Calculations on a surface Al atom (bonded to 3 O, and to F of the adsorbate; 0.5 Å above the adsorbate-free surface's top heavy atom) beside reacted HF (split into F (on Al) and H (on O)) on pristine (0001) facet of α-phase Al2O3 (θ = 0.73 nm⁻²) with r2SCAN+rVV10 (remark: other products may be lower) yield a distance from Al to its nearest bonded O neighbour of 1.72 Å, a largest bond length d(Al–O) of 1.88 Å and a substrate–adsorbate bond distance d(Al–F) of 1.66 Å.